DFT results

a-Ga-Zn-O (cation ratio Ga:Zn = 5:1), Ga atom (bonded to 4 O; 2.84 Å from the defect) at an O vacancy (charge +2; the missing O was bonded to 3 Ga and 1 Zn; nearest metals Ga at 1.9 Å, Ga at 2.3 Å, Zn at 2.5 Å, Ga at 2.8 Å and Ga at 3.0 Å) | LAK on r2SCAN geometries (remark: such values missed their lab check; a learned potential made the glass; includes a lasting rearrangement of the glass) | gallium-71 quadrupolar coupling C_Q: 14.8 MHz
unsupported (001) nanosheet comprising 6 cationic layers of orthorhombic Pca21-HfO2, polar axis c, with 1 × (O replaced by 2 F) on each face per 26 Å² cell, faces named by its polarization as cut | r2SCAN+rVV10 (remark: not checked against measurements; the film left that phase as it relaxed, and what it became depends on the search) | slab excess energy over the bulk crystal and isolated HF and H2O at 0 K, divided by the combined area of both faces: 0.080 J m⁻² | formation energy relative to bulk monoclinic P21/c and gas-phase HF and H2O at 0 K: 66.7 meV per cation | vacuum level step across the film (positive-polarization side minus negative-polarization side): 0.00 eV
BAs (F-43m) with S on 1.56% of the As sites (5.7×10²⁰ cm⁻³), periodic array of neutral dopants, at the undoped r2SCAN lattice, no spin-orbit coupling | LAK on r2SCAN geometries (remark: the same calculation in HSE06 missed its lab check) | calculated change in E_g with doping (host-like valence edge to host-like conduction edge): -0.036 eV
PdSi in Pnma, freestanding 1.23-nm-thick (001)-oriented thin film, 16 atomic layers, both faces Si-terminated and cut 0.73 Å above the next Pd layer | RPBE on rescaled r2SCAN geometries | N(E_F): 0.581 states/(eV atom)